At the HSE06-D3(BJ)//r²SCAN+rVV10 level, the reaction O-H* + Ru(chd)(CO)3 → O-Ru(CO)3(chd·H)* (Ru(chd)(CO)3 = tricarbonyl(1,3-cyclohexadiene)ruthenium) at a full inhibitor layer of acetic acid (bound by AcOH + OH* → C2H3O2* + H2O; 0.7 per nm²) on methylated a-SiO2 (SiOCH model) with 2.8 Si-CH3 and 1.4 OH per nm² (1.45 nm² surface unit cell) (remark: not checked against measurements; a higher saddle may lie on the way; an unconfirmed saddle; one patch of a glass that a learned potential made; the slab may have a lower form) shows an energy of the transition state with respect to the separated reactants of 2.30 eV, a surface reaction barrier starting from the adsorbed state of 2.97 eV and a ΔE‡ shift of the TS level by the inhibitor (inhibited − uninhibited, best site on each) of 1.72 eV.